Simulation summary

- chalcopyrite copper aluminium ditelluride: HSE06 computed band gap 2.1 eV [experiment: band gap = 2.06 eV (approximate)]
- CrMoCN (P3m1), antimony replacing molybdenum, substitution level 1/9: PBEsol density of states within about 0.4 eV of the Fermi level 0.494 states/eV per atom, net spin moment of the cell 0.000 μB, largest spin moment on one atom 0.000 μB
- Ru2GeSi (P21): PBE lattice constant a 4.807 Å, lattice constant b 4.816 Å, lattice constant c 4.824 Å, density 9.006 g/cm³, mean distance to the nearest neighbour 2.432 Å, β of the conventional cell 90.97 °
- TiNiAl4 (Amm2): PET-OMat-S (machine-learned potential) (remark: without LO-TO splitting) top optical phonon 369 cm⁻¹
- Al2In4As5P (P1): PET-OMat-S (machine-learned potential) longitudinal speed of sound in a polycrystal 4.508 km/s, transverse speed of sound in a polycrystal 2.538 km/s, elastic Debye temperature 280.7 K
- clausthalite (lead monoselenide), (110) slab, film thickness 8.8 Å: HSE06 computed smallest direct gap 1.791 eV [experiment: bulk PbSe (rocksalt, Fm-3m): smallest direct gap = 0.29 eV (300 K, direct)]
- W2Mo2Te3Se5, 2D form: MS2 (remark: doubtful) work function 4.9 eV
- BiSbSeTe2 (R3m): PBE+D3 (remark: doubtful: the gap is so narrow that the bands may be inverted) hole mass (harmonic mean over directions) 0.085 m_e